Simulation summary

HfTaNb14 in Cmmm, (001) surface
functional: r²SCAN
surface energy σ: 2.20 J m-2